Task: estimate the r2SCAN result for a Ga dangling bond (backed by three N) with added F near the interface of Al2O3 on Al0.25Ga0.75N(0001) (0.8 Å into the Al0.25Ga0.75N from interface 1, the Ga face, (0001), of Al0.25Ga0.75N against Al2O3) (remark: one site in one model; the site was built around H, so may be tight; a lower structure may be missing; the passivant also bonds to other atoms; not checked against measurements).
Answer: energy of reaction for passivation, with the atomic chemical potential fixed by F2 molecules and EF at the centre of the Al0.25Ga0.75N band gap (negative if energy is released) -3.94 eV and passivation reaction energy (negative if exothermic) from HF, releasing 1/2 H2 (Fermi level at mid-gap of Al0.25Ga0.75N) -1.12 eV